Calculated properties

cubic CoSi2 [#225], Mn incorporated on the Si sublattice (Mn_Si)
functional: RPBE + defect scattering theory
remark: not checked against measurements; it's magnetic in only some functionals
residual resistivity per atomic percent in the dilute limit: 18.7 μΩ cm per at.%

gas-phase dissociation AlCl(NMe2)2⁺ → Al(NMe2)2⁺ + Cl
functional: ωB97M-V//ωB97X-D3(BJ)
remark: not checked against measurements
reaction energy for dissociation at 0 K: 3.58 eV